With DFT-r2SCAN, we obtain for a Zn atom (bonded to 4 O; 3.83 Å from the defect) at interstitial H (charge -1; as H on metal; nearest metals Ga at 1.6 Å, In at 2.6 Å, Zn at 2.7 Å, In at 3.4 Å and Ga at 3.6 Å) in low-density a-InGaZnO4 model with ρ = 4.75 g·cm⁻³ (remark: not checked against measurements; a learned potential made the glass; usually not the lowest form at this charge; without the cell's charged background, about 0.2 eV higher per unit of positive charge; with the core hole its sign may differ) an initial-state chemical shift of the Zn 1s binding energy from its mean in the defect-free film of 0.19 eV and an initial-state ΔBE(Zn 1s) vs. the same atom without the defect of 0.00 eV.

With DFT-r2SCAN, we obtain for a Zn atom (bonded to 4 O; 3.58 Å from the defect) at interstitial H (charge +1; as a hydroxyl; nearest metals Zn at 2.2 Å, Zn at 2.4 Å, Zn at 2.5 Å, Ga at 2.5 Å and In at 2.7 Å) in amorphous multicomponent oxide with In, Ga and Zn cations in a mole ratio of 1:1:2 (remark: not checked against measurements; a learned potential made the glass; without the cell's charged background, about 0.2 eV higher per unit of positive charge; with the core hole its sign may differ) an initial-state chemical shift of the Zn 1s binding energy from its mean in the defect-free film of -0.26 eV and an initial-state ΔBE(Zn 1s) vs. the same atom without the defect of -0.08 eV.